platinum diselenide (PtSe2), two-dimensional structure by DFT (PBEsol) → ionisation energy 5.73 eV
VSe2, sheet, +2% biaxial strain in its plane by DFT (PBE) → ionisation energy 5.59 eV
WMoSe3Te, two-dimensional structure, uniaxial ΔL/L0 = +0.75% along the in-plane direction orthogonal to a shortest lattice vector by HSE06@PBE (remark: doubtful) → ionisation energy 5.42 eV
SnGeBi4Te8, two-dimensional structure by DFT (PBE) → ionisation energy 5.00 eV